Computed values

Q: What does DFT (r2SCAN) give for hexagonal Ta5NbTe6 in P-62m?
A: The mass per unit volume is 11.38 g/cm3, the average nearest-neighbor distance is 2.804 Å, the lattice constant a is 6.351 Å, the lattice constant c is 7.367 Å, the mean interatomic distance between niobium and its 6 nearest neighbouring atoms is 2.811 Å and the mean interatomic distance between tantalum and its 6 nearest neighbouring atoms is 2.805 Å.

Q: What does DFT (r2SCAN) give for trigonal RbKAu2Se2 in P-3m1?
A: The mass per unit volume is 6.608 g/cm3, the average nearest-neighbor distance is 2.911 Å, the lattice constant a is 4.483 Å, the lattice constant c is 9.767 Å and the avg. NN distance at the Au site (3 neighbors) is 2.588 Å.

Task: estimate the DFT (r2SCAN) result for Mg2ZnCd2O5 in Imm2.
Answer: mass per unit volume 5.183 g/cm3, average nearest-neighbor distance 2.013 Å, lattice constant a 3.325 Å, b lattice parameter 16.79 Å, lattice constant c 4.807 Å and mean interatomic distance between zinc and its 4 nearest neighbouring atoms 1.976 Å

Q: What does hybrid DFT (HSE06) give for rhombohedral SrHgC2O6 in R-3?
A: The mass per unit volume is 5.035 g/cm3, the average nearest-neighbor distance is 1.519 Å, the lattice constant a is 5.136 Å, the lattice constant c is 17.68 Å and the avg. NN distance at the Hg site (6 neighbors) is 2.384 Å.

Q: What does DFT (r2SCAN) give for tetragonal W2IrRu in P4/mmm?
A: The mass per unit volume is 18.44 g/cm3, the average nearest-neighbor distance is 2.745 Å, the lattice constant a is 2.775 Å, the lattice constant c is 7.730 Å and the avg. NN distance at the Ru site (12 neighbors) is 2.749 Å.

Q: What does DFT (r2SCAN) give for TaZn2Si in P4/mmm?
A: The mass per unit volume is 9.756 g/cm3, the average nearest-neighbor distance is 2.663 Å, the lattice constant a is 3.765 Å, the lattice constant c is 4.079 Å and the avg. NN distance at the Ta site (12 neighbors) is 2.738 Å.

Task: estimate the DFT (r2SCAN) result for rhombohedral CsInO2 in R-3m.
Answer: mass per unit volume 6.791 g/cm3, average nearest-neighbor distance 2.448 Å, lattice constant a 3.430 Å, lattice constant c 20.14 Å and avg. NN distance at the Cs site (6 neighbors) 3.008 Å

Q: What does DFT (r2SCAN) give for triclinic BiSb3Nb4O16 in P1?
A: The mass per unit volume is 5.946 g/cm3, the average nearest-neighbor distance is 1.928 Å, the lattice constant a is 5.541 Å, the b lattice parameter is 7.653 Å, the lattice constant c is 8.130 Å and the mean interatomic distance between bismuth and its 6 nearest neighbouring atoms is 2.417 Å.